isolated slab with 6 metal-atom layers built from bulk ferroelectric Pca21 HfO<sub>2</sub> in the (010) orientation, polar axis c, with 3 H2O taken up on each face per 26 Å² cell by one-shot HSE06 on r2SCAN+rVV10 orbitals and geometries (remark: the same calculation in r2SCAN+rVV10 missed its lab check) => surface energy (mean of both faces, relative to the crystal and free H2O at 0 K) -0.33 J/m², energy change from the bare film (per H2O taken up, negative if favorable) -1.241 eV
the reaction Al(CH2CHCH2)Cl* → Al(CH2CHCH2)* + Cl* on Al/Ir-terminated IrAl(110) by r2SCAN+rVV10//rev-vdW-DF2 (remark: the same calculation in rev-vdW-DF2 missed its lab check) => activation barrier from the adsorbed reactant 1.04 eV
the second transition state in the aqueous cleavage of the Si-C bond of SiF3-CH3 (a cluster model of a low-k organosilicate) by OH⁻, 2 further explicit waters, etchant at 1 mol/L, associative path; at this point: Si-O forms, Si-C breaks and H transfer by ωB97M-V/SMD//B3LYP-D4 => Si-C Wiberg bond order (bond to the leaving group) 0.36, intrinsic atomic orbital charge on the central Si 1.94 e, intrinsic atomic orbital charge on the leaving C -0.92 e, Si-O Wiberg bond order (forming bond) 0.40
gas-phase reaction SiH2(NH2Me) → SiH2 + MeNH2 by PBE0-D3(BJ) (remark: not checked against measurements) => bond dissociation enthalpy at 298 K 141.9 kJ/mol, reaction entropy at 298 K and 1 bar 145 J/(mol K)
4H-SiC [P63mc], interstitial Fe, 4H polytype, charge 0, spin 1, about C3v symmetry, nucleus: C with 4 Si at 1.88 to 1.89 Å, 4.63 Å from the atom with the most spin, mean of 3 alike by PBEsol on HSE06 geometries => isotropic ¹³C hyperfine coupling a 4.63 MHz, axial ¹³C hyperfine coupling b (A∥ = a + 2b) 0.99 MHz, net spin on the atom (in its Voronoi cell) 0.017 electrons
Si-O hydrolysis step in acidic wet etching of SiO<sub>2</sub> (modeled by the SiF<sub>3</sub>-OSiF<sub>3</sub> cluster) with aqueous H<sub>3</sub>O⁺, 3 further explicit waters, etchant at 1 mol/L, an alternative to the lowest path found, associative path by r2SCAN-D4/SMD//B3LYP-D4 (remark: this method missed its lab check; the vibrations don't confirm a saddle; probably too high, as the hydronium must stay beside the bond) => Gibbs energy barrier at 25 °C (largest rise from the reactants or any minimum reached first) 59.1 kJ/mol
bare Ru(0001), reaction HfCp(NMe2)3 → Hf(C5H5)(NMe2)2* + NMe2* (HfCp(NMe2)3 = (cyclopentadienyl)tris(dimethylamido)hafnium) at a full inhibitor layer of butanethiol (bound by BuSH → C4H9S* + ½ H2; 5.7 per nm²), less one molecule per cell,, 1.57 nm² cell by r2SCAN+rVV10 (remark: not checked against measurements; from a constrained structure, not a true saddle) => transition-state energy (relative to the separated reactants) 4.63 eV, activation barrier (from the adsorbed state) 5.38 eV, shift of the transition-state energy by the inhibitor (inhibited less uninhibited surface, each at its best site) 7.12 eV
HfCp2Cl2 adsorbed on Si(100)-(2×1), with one Cl on each dimer atom, coverage 0.85 per nm², intact by HSE06-D3//r2SCAN+rVV10 (remark: not checked against measurements) => adsorption energy (negative if bound) -0.63 eV
Σ5 (310)[001] symmetric tilt grain boundary in CsCl-type RhAl by GGA-PBEsol (remark: not checked against measurements) => work of separation 3.72 J/m²
amorphous Zr2Al2O7, one He atom, at one cell's bottleneck, in a ring of 3 Al, 1 Zr and 4 O atoms, centred 1.66 Å from the nearest atom of the undisturbed glass, closest contact He to O 1.97 Å by transition-state theory on r2SCAN+rVV10 (remark: not checked against measurements; a learned potential made the glass; uncertain by an order of magnitude or more; a real film may be far more permeable) => log10 of the permeability in mol/(m s Pa) (that cell's, dilute gas, 25 °C) -47.7, log10 of the permeability in mol/(m s Pa) (that cell's, dilute gas, 200 °C) -35.1, log10 of the permeability in mol/(m s Pa) (that cell's, dilute gas, 400 °C) -28.7
Σ39 (752)[-111] symmetric tilt grain boundary in bcc W by r²SCAN => radius of the largest interstitial hole, to the nearest nucleus 2.17 Å
α-Ge, tungsten at a substitutional site (WGe), neutral, 2 unpaired electrons by HSE06 (remark: from a small supercell, whose images affect the defect strongly) => distance from W to Ge (the 4 nearest Ge) 2.48 Å, stretching force constant between W and Ge (the 4 nearest Ge) 9.9 eV/Å²
the reaction Co(iPr-amd)2* + H* → Co(iPr-amd)* + HiPr-amd* on Co(0001), HiPr-amd: N,N'-diisopropylacetamidine, iPr-amd: N,N'-diisopropylacetamidinate by rev-vdW-DF2 (remark: this method missed its lab check; the saddle is only one stage's, and another may be higher; the barrier may be far too high, as the path may not begin at the reactant's lowest pose; DFT didn't follow the whole path) => activation barrier from the separately adsorbed reactants 2.20 eV
surface reaction Al(CH<sub>3</sub>)<sub>2</sub>Br_ads → Al(CH<sub>3</sub>)Br_ads + CH<sub>3</sub>_ads at the Al/Sc-terminated (111) surface of Al<sub>3</sub>Sc by harmonic transition-state theory on RPBE//rev-vdW-DF2 => log10 of the forward rate constant in s⁻¹ (200 °C) 6.4, log10 of the forward rate constant in s⁻¹ (300 °C) 7.4, log10 of the forward rate constant in s⁻¹ (400 °C) 8.2, log10 of the backward rate constant in s⁻¹ (300 °C, per site at unit coverages) 6.9, log10 of the reaction probability per collision from the gas (300 °C) -5.3
NH adsorbed on β-Si3N4(0001) with 6.0 NH2 and 6.0 NH per nm², coverage 0.67 per nm², intact by RPBE-D3//r2SCAN+rVV10 (remark: not checked against measurements; at best metastable, as a reacted form is lower in r2SCAN+rVV10) => adsorption energy (negative if bound) -1.32 eV
gaseous Rh(thd)(CO)2, name: dicarbonyl(2,2,6,6-tetramethyl-3,5-heptanedionato)rhodium by ωB97X-D3(BJ) => Hirshfeld charge on the Rh atom 0.24 e, Hirshfeld charge on the 2,2,6,6-tetramethyl-3,5-heptanedionato ligand -0.23 e, Hirshfeld charge on each carbonyl ligand -0.01 e
3C-GaP, gallium-site molybdenum (MoGa), charge +1, 2 unpaired electrons, no free-carrier scattering, 1e20 defects/cm³ by HSE06 (partly with r2SCAN force constants) + T-matrix and Boltzmann transport (remark: the same calculation in r2SCAN missed its lab check on dopants that give free carriers; the defect's scattering is probably a little low; leaves out scattering by the defect's spin or reorientation; from a small supercell, whose images affect the defect strongly) => lattice thermal conductivity at 300 K (free paths limited by boundaries to 20 nm) 6.92 W/(m K), lattice thermal conductivity at 300 K (free paths limited by boundaries to 100 nm) 16.3 W/(m K), lattice thermal conductivity at 300 K (free paths limited by boundaries to 1000 nm) 37.2 W/(m K)
monoclinic (P21/c) HfO2 with Mg on 6.25% of the cation sites and compensating vacancies on 3.12% of the O sites, stress-free, one quasi-random Hf30Mg2O62 cell by r²SCAN (remark: not checked against measurements) => mean optical permittivity 4.42
pristine α-Al<sub>2</sub>O<sub>3</sub>(0001), ordered monolayer of the sulfonic acid C6H6O3S (R-SO3H → RSO3* + H*, R = phenyl, H* on a surface anion), 5.11 molecules per nm², 2 per cell by rev-vdW-DF2 (remark: not checked against measurements; includes a rearrangement of the surface) => reaction energy per molecule (from the uncoated surface and the gas, negative if favourable) -2.69 eV, reaction energy per area (from the uncoated surface and the gas, negative if favourable) -13.7 eV/nm²
Al(N(CH3)2)F2 adsorbed on Al-terminated RuAl(100) by optB88-vdW//rev-vdW-DF2 (remark: the same calculation in rev-vdW-DF2 missed its lab check on binding energies) => harmonic free energy of adsorption at 10 Pa (200 °C) -1.58 eV, harmonic free energy of adsorption at 10 Pa (300 °C) -1.28 eV, harmonic free energy of adsorption at 10 Pa (400 °C) -0.99 eV
aqueous reaction HOOCCOOH + Zn(OH)(OSn(OH)3)(H2O)2 → Zn(OH)(OC(O)(C(O)(OH)))(H2O)2 + Sn(OH)4, undissociated molecules at 1 mol/L in pure water, no explicit solvent by ωB97M-V/C-PCM//B3LYP-D4 (remark: checked against only a few measurements) => Gibbs energy of reaction at 25 °C -48.1 kJ/mol
gas-phase reaction Al(CH3CH(CH3)O)(CH3)2 + Si(OCH3)(OSiH3)3 → Al(OSi(OSiH3)3)(CH3CH(CH3)O)(CH3) + C2H6, second reactant: a molecular model of a methoxy group; surface modeled: silica by transition-state theory with Eckart tunneling on ωB97M-V//ωB97X-D3(BJ) (remark: not checked against measurements) => log10 of the reaction probability per collision (100 °C, high-pressure limit) -31.2, log10 of the reaction probability per collision (200 °C, high-pressure limit) -26.6, log10 of the reaction probability per collision (300 °C, high-pressure limit) -23.5, log10 of the reaction probability per collision (400 °C, high-pressure limit) -21.2
Cu (111), bare, reaction RuO4 → RuO3* + O* at a full inhibitor layer of HCOOH (bound by HCOOH → CHO2* + ½ H2; 6.7 per nm²), 1.48 nm² cell by r2SCAN+rVV10 (remark: not checked against measurements; a surface atom is drawn up, over an unknown barrier; an unconfirmed saddle; the inhibitors move aside, over an unknown barrier) => transition-state energy (relative to the separated reactants) -0.30 eV, activation barrier (from the adsorbed state) 1.29 eV, shift of the transition-state energy by the inhibitor (inhibited less uninhibited surface, each at its best site) 2.51 eV
reaction MoCp(CO)2(NO)* → Mo(cyclo[CCHCHCHCH])(CO)2(NO)* + H* on Mo(321) by harmonic transition-state theory on rev-vdW-DF2 (remark: this method missed its lab check on barriers; it probably has a faster way to split) => log10 of the forward rate constant in s⁻¹ (200 °C) 2.0, log10 of the forward rate constant in s⁻¹ (300 °C) 3.9, log10 of the forward rate constant in s⁻¹ (400 °C) 5.2, log10 of the backward rate constant in s⁻¹ (300 °C, per site at unit coverages) -2.4, log10 of the reaction probability per collision from the gas (300 °C) 0.0